Simulation summary

Calculations on the barium copper cobalt fluoride BaCuCo2F8 (P-1) with r2SCAN+U yield a distance to the next valence band of its spin of 0.03 eV.
Calculations on the strontium cobalt tantalum oxide Sr3CoTaO7 (Aea2) with r2SCAN+U yield a distance to the next valence band of its spin of 0.69 eV.
Calculations on CoCd4Po5 (I-4) with r2SCAN+rVV10 yield a distance to the next valence band of its spin of 0.00 eV.
Calculations on Sr2YCu2NiO7 (Ima2) with r2SCAN+U yield a distance to the next valence band of its spin of 0.00 eV.
Calculations on Nd3Ti4O12 (Pnma) with r2SCAN+U yield a distance to the next valence band of its spin of 0.00 eV.
With r2SCAN+U+rVV10, we obtain for the potassium lead manganese chloride KPbMnCl5 (C2/c) a distance to the next valence band of its spin of 0.19 eV.
With r2SCAN+rVV10, we obtain for the barium yttrium neptunium sulfide Ba2YNpS6 (P21/c) a distance to the next valence band of its spin of 0.00 eV.
With r2SCAN+rVV10, we obtain for the rubidium silver neptunium telluride RbAgNpTe3 (Cmcm) a distance to the next valence band of its spin of 0.00 eV.